Computed values

With r²SCAN+rVV10, we obtain for the etch step (*Si)SiI3 + I2(g) → *SiI + SiI4(g) (I2 breaking the last Si-Si back bond; once the site has reacted with 2 HI) on hydrogen-passivated Si(100)-2×1 surface with one hydrogen atom on each dimer atom (1.18 nm² cell) (remark: its k-points omit Γ, so the gap may be too wide) a theoretical gap of the thin slab with its surface states (before the step) of 1.79 eV. Calculations on In_Hf near the a-HfO2/a-InGaZn4O7 interface (0.6 Å into the amorphous HfO2 from interface 2, at a site bonded to 7 O) with hybrid DFT (HSE06) (remark: one site in one model; involves a charge at which the stack's own anions bond to each other; not converged with the cell's size; this method missed its lab check) yield an effective correlation energy U (charge 0) of -1.01 eV. Calculations on SiHCl3 on Si-terminated TaSi2(10-12) with 7.9 preadsorbed CH3 per nm² (1.53 nm² cell) with rev-vdW-DF2 (remark: the surface itself rearranges; the layer has a lower arrangement that the search missed) yield a net Bader charge on the adsorbate of 0.00 e, a work function change on adsorption of -0.34 eV and a highest harmonic wavenumber of the adsorbate of 2238 cm-1. With one-shot HSE06 on r²SCAN+rVV10 orbitals and geometries, we obtain for a free-standing (110) slab of cubic (Fm-3m) ZrO2 with 8 cation layers (with 3 H2O taken up on each face per 36 Å² cell) (remark: not checked against measurements; the film left that phase as it relaxed, and what it became depends on the search; some molecules are loosely bound and turn easily; sensitive to the arrangement of H; the k-mesh can miss a band edge) an ionisation energy (face with the higher vacuum level) of 7.93 eV, an ionisation energy (face with the lower vacuum level) of 6.67 eV, an electron affinity (face with the higher vacuum level) of 2.18 eV and an electron affinity (face with the lower vacuum level) of 0.92 eV. With DFT (r2SCAN), we obtain for an extra Cl atom in amorphous Ir45Ta55 (in one cell, at the highest saddle of the easiest endless path, with nearby atoms Ir 2.27, Ta 2.31, Ta 2.34, Ta 2.40, Ta 2.49, Ta 2.90 Å away) (remark: a learned potential made the glass; no mode is imaginary here, as the unstable one also moves the host) a vibrational frequency of Cl in the fixed host (lowest of three modes) of 236 cm⁻¹, a vibrational frequency of Cl in the fixed host (middle of three modes) of 365 cm⁻¹ and a vibrational frequency of Cl in the fixed host (highest of three modes) of 420 cm⁻¹. With ωB97M-V//ωB97X-D3(BJ), we obtain for gaseous CrO2Et2 (name: diethyldioxochromium) (remark: not checked against measurements; unsure, as CCSD(T) disagrees) an adiabatic ionization energy (the cation is rearranged) of 7.64 eV, a vertical electron affinity of 2.15 eV, an adiabatic electron affinity of 2.71 eV and an anion vertical detachment energy of 3.10 eV. With LAK ΔSCF on r²SCAN geometries, we obtain for an In atom (neighbours O at 2.01, 2.04, 2.18, 2.28 and 2.31 Å; nearest metal Zn at 3.06 Å; 2.42 Å from the defect) at an O vacancy (charge +2; the missing O was bonded to 3 In and 1 Zn; nearest metals Zn at 2.1 Å, In at 2.4 Å, In at 2.5 Å, In at 2.6 Å and In at 3.1 Å) in amorphous indium-zinc oxide (5:1 In:Zn) (remark: not checked against measurements; a learned potential made the glass; without the cell's charged background, about 0.2 eV higher per unit of positive charge) a core-level In 3d binding-energy shift (relative to its element's mean in the defect-free film) of 0.22 eV. Calculations on aqueous-phase W–O bond scission in the WO3 cluster model WO2(OH)-OWO2OH by CH3COOH (3 further explicit waters, etchant at 1 mol/L, a path on which the metal first binds the new group) with PBE0-D3(BJ)/SMD//B3LYP-D4 (remark: this method missed its lab check; the change with temperature is unreliable; the metal has fewer neighbors than in many solids, so may react far more easily than its film; the metal may hold too few waters; ωB97M-V's barriers on metals are below measured ones; forms with a further bridge, which can be much lower, were left out) yield a log10 of the Eyring rate per bond in s⁻¹ (80 °C, 1 mol/L of etchant) of 6.8. With r²SCAN+rVV10, we obtain for the band of the symmetric C-H stretch of CH3 bonded to Pt (2 modes per cell) at the reacting site after the step Pt(MeCp)Me3 → Pt(MeCp)Me2* + Me* on clean Ir(111) surface (1.0 nm² cell) (remark: such values missed their lab check in r2SCAN+rVV10; other bonds also changed, which the equation doesn't show; the product may have lower forms) a harmonic wavenumber of the band's lowest mode of 2992 cm-1 and a harmonic wavenumber of the band's highest mode of 2998 cm-1. With ωB97M-V//ωB97X-D3(BJ), we obtain for the reaction TaI5(g) + SiHCl3(g) → Ta(SiCl3)I4(g) + HI(g) (remark: not checked against measurements) an activation enthalpy at 298 K (from separated reactants, singlet path) of 113.6 kJ/mol. With r²SCAN on r²SCAN+rVV10 geometries, we obtain for a C atom (bonded to N and 3 C) of intact adsorbed tBuNH2 on amorphous HfO2 with 6.7 OH per nm² (coverage 0.84 per nm²) (remark: one small patch, and a learned potential made the glass) a Bader charge of C (ground state) of 0.36 e, a Bader charge of C (with the core hole, counting its charge) of -0.72 e and an adsorbate's gain of Bader electrons with the core hole (which overstates the charge transfer) of 0.11. Calculations on a Zn atom (bonded to 4 O; 3.66 Å from the defect) at interstitial H (charge +1; as a hydroxyl; nearest metals Zn at 2.2 Å, Zn at 2.3 Å, Zn at 2.5 Å, Zn at 2.7 Å and Zn at 2.7 Å) in amorphous indium-zinc oxide (1:3 In:Zn) with DFT (r2SCAN) (remark: such values missed their lab check; a learned potential made the glass) yield a quadrupole coupling C_Q of ⁶⁷Zn of 23.0 MHz and a field-gradient asymmetry η of 0.65. Calculations on an O atom (bonded to 3 In and 1 Ga; 3.40 Å from the defect) at interstitial H (charge +1; as a hydroxyl; nearest metals Ga at 2.3 Å, In at 2.6 Å, In at 2.6 Å, Ga at 2.7 Å and Ga at 2.7 Å) in amorphous indium-gallium oxide (1:2 In:Ga) with LAK on r²SCAN geometries (remark: such values missed their lab check; a learned potential made the glass) yield a quadrupole coupling C_Q of ¹⁷O of 1.81 MHz. With DFT (r2SCAN), we obtain for C on N's site at the coherent twin boundary through the cations on (111) in HfN (space group Fm-3m) a Bader charge of C (on the site nearest the fault plane) of -2.24 e, a distance from C to its nearest atom (on the site nearest the fault plane) of 2.213 Å, a Bader charge of C (far from the fault) of -2.32 e, a distance from C to its nearest atom (far from the fault) of 2.239 Å and a relaxation volume (far from the fault) of 1.8 Å³. Calculations on the (Hf_Al + C_O) complex in α-Al2O3 (space group R-3c) (in its lowest form at each charge) with DFT (r2SCAN) (remark: not checked against measurements) yield a relaxation volume (charge -1, Fermi level at the valence band top) of 17.2 Å³, a relaxation volume (charge -1, Fermi level at the conduction band bottom) of 9.3 Å³, a slope of the formation energy with tensile biaxial strain in the (001) plane (charge -1, Fermi level at the valence band top) of -559 meV/%, a slope of the formation energy with tensile strain under uniaxial stress along [100] (charge -1, Fermi level at the valence band top, minimum over orientations) of -200 meV/% and a slope of the formation energy with tensile strain under uniaxial stress along [100] (charge -1, Fermi level at the valence band top, maximum over orientations) of -193 meV/%. With r²SCAN+rVV10//rev-vdW-DF2, we obtain for the dissociation of adsorbed CHCHCHCCCH into adsorbed CHCHCHCC and CH on Si-terminated hexagonal MoSi2(10-11) (remark: not checked against measurements) a reaction energy (each species adsorbed separately) of -0.36 eV. With RPBE on r²SCAN geometries, we obtain for an extra Nb atom in amorphous Ni60Nb40 (relaxed from the largest voids, mean over sites) (remark: not checked against measurements; a learned potential made the glass) a solution energy (against bulk Nb) of 0.66 eV and a solution energy at the easiest hop's saddle (against bulk Nb) of 1.96 eV. Calculations on the band of the C-H stretch of CH3 bonded to N (the highest in wavenumber of 7 such; 2 modes per cell) at the reacting site after the step Ta(NMe2)5 → Ta(NMe2)4* + NMe2* on clean Ru(0001) surface (1.0 nm² cell) with r²SCAN+rVV10 (remark: not checked against measurements; the product may have lower forms) yield an infrared intensity (per cell, field normal to the surface) of 0.1 km/mol. With DFT (r2SCAN), we obtain for Pd migration by the vacancy mechanism in Ru2Al3 (space group I4/mmm) (on Ru's site, paired with a vacancy of Ru) (remark: not checked against measurements; an upper bound; activation energies built on it missed their lab check) a migration barrier (within the (001) plane) of 3.37 eV, a upper bound on the migration barrier (in all three dimensions) of 6.82 eV and a top of the highest hop in which the guest moves (above the lowest guest-vacancy pair) of 2.60 eV. Calculations on the point defect Al_Ti in anatase (TiO2) (net spin 2 μB at charge +1 and 1 μB at charge 0) with DD-r²SCAN (remark: the same atoms are lower as another defect; such values missed their lab check) yield an effective phonon energy (charge +1, along the +1/0 configuration coordinate) of 38 meV, a relaxation energy (charge 0, from the geometry of charge +1) of 1.41 eV, a Huang Rhys factor (charge 0, from the geometry of charge +1) of 29, an effective phonon energy (charge 0, along the +1/0 configuration coordinate) of 43 meV and an emission width at 0 K (electron capture at charge +1) of 0.61 eV. With BEEF-vdW on rescaled rev-vdW-DF2 geometries, we obtain for inward chlorine diffusion at IrSi(011) (Si-terminated) (axes b < a < c, 1.3 Cl atoms/nm², from its most stable site on the surface to that up to 2.15 Å deep) (remark: not checked against measurements; a whole plane shifted sideways, so it may depend on the slab's size; the saddle leads to a state with a displaced host atom) an overall barrier (without zero-point energy) of 7.16 eV. With r²SCAN-D4//ωB97X-D3(BJ), we obtain for the WOF4···SiH3 pre-reaction complex for gas-phase abstraction leading to WOF3 + SiH3F (doublet) (remark: not checked against measurements; strong spin-orbit coupling is left out) an enthalpy at 298 K relative to the separated reactants of -22.8 kJ/mol. Calculations on hexagonal AlN (P63mc) with B substituting for 2.78% of the Al atoms (1.3×10²¹ cm⁻³) (periodic array of neutral dopants, at the undoped r2SCAN lattice, no spin-orbit coupling) with LAK on r²SCAN geometries (remark: not checked against measurements) yield a band velocity relative to the undoped band's (corrected for the array's band folding, conduction band, at the level that one electron per dopant would reach) of 0.89, a spectral weight kept by the unfolded band (conduction band, at the level that one electron per dopant would reach) of 80 %, a share of the band on B (conduction band, at the level that one electron per dopant would reach) of 5.7 % and a share of the band on the replaced atom before doping (conduction band, at the level that one electron per dopant would reach) of 1.9 %. With PBEsol + Kubo-Greenwood, we obtain for amorphous Ru65Ti35 (melt-quenched, atoms at rest) (remark: the same calculation in r2SCAN missed its lab check on glasses; one sample is partly crystalline; a learned potential made the glass) a residual resistivity of 128 μΩ cm.